Compound & Case & Theory & Remark & IR band intensity per simulation cell (electric field along the surface normal) [km/mol] \\
\hline
(101)-oriented alpha-cristobalite SiO2 with 4.9 Q3 Si-OH surface sites per nm² & band of the O-H stretch of hydrogen-bonded OH bonded to Si (one mode per cell) at the reacting site before the step O-MoCl4* + BEt3 → O-MoEtCl3* + BEt2Cl (earlier: MoCl5 binds at O-H and loses Cl as HCl), 1.6 nm² surface cell & r2SCAN+rVV10 & not checked against measurements & 79 \\